When GaPtYCa (Amm2) is calculated with PET-OMAD-S (machine-learned potential) (remark: without LO-TO splitting), the highest phonon wavenumber at q = 0 (without LO–TO splitting) is 218 cm-1.

When Mg3ZnSeTe3 (Pmm2) is calculated with r2SCAN+rVV10, the average electron effective mass is 0.21 m0.